C (Fd-3m), silicon–beryllium complex (Si_C–Be_C), charge -1, spin 1/2, about C3v symmetry, nucleus: C with 3 C at 1.52 Å and 1 Si at 1.75 Å, 1.75 Å from the atom with the most spin, mean of 3 alike; HSE; isotropic ¹³C hyperfine coupling constant 9.60 MHz; ¹³C anisotropic hyperfine parameter b (A∥ = a + 2b) 2.24 MHz; spin-up minus spin-down electron count in the atom's Voronoi cell 0.017 electrons; s contribution to the site's PAW-sphere spin magnetisation 0.001 electrons; p-orbital spin population in the atom's PAW sphere 0.007 electrons
4H-SiC (P63mc), Tc on Si's site, 4H polytype, charge +1, spin 1, on the quasi-cubic site of Si, about C3v symmetry, nucleus: C with 4 Si at 1.89 to 1.92 Å, 3.08 Å from the atom with the most spin; DD-PBE0 on HSE06 geometries; isotropic ¹³C hyperfine coupling constant -0.86 MHz; ¹³C anisotropic hyperfine parameter b (A∥ = a + 2b) 0.60 MHz; spin-up minus spin-down electron count in the atom's Voronoi cell -0.004 electrons